Computed values

HSE06 run on cubic cerium dioxide, Ru atom occupying a Ce lattice site finished: minimum Ru–O interatomic distance in charge state +4 = 1.69 Å, distance of the Ru atom from the lattice site, charge +4 = 0.03 Å, minimum Ru–O interatomic distance in charge state +3 = 1.74 Å, distance of the Ru atom from the lattice site, charge +3 = 0.23 Å, minimum Ru–O interatomic distance in charge state +2 = 1.79 Å, distance of the Ru atom from the lattice site, charge +2 = 0.25 Å